Computed values

With optB88-vdW, we obtain for BeGeAs2 (#8) a DOS near E_F (about ±0.4 eV) of 0.078 states/eV per atom.